First-principles data

Q: What does r2SCAN meta-GGA give for orthorhombic ordered Ge₀.₅Si₀.₅O₂ [Cmmm] (sheared by +1.5% between the [001] and [100] axes)?
A: The lowest optical phonon at the zone centre (negative if imaginary) is 195.5 cm⁻¹, the mean lattice thermal conductivity at 300 K is 54.83 W/(m K) and the mean lattice thermal conductivity at 300 K with a single isotope of each element is 57.57 W/(m K).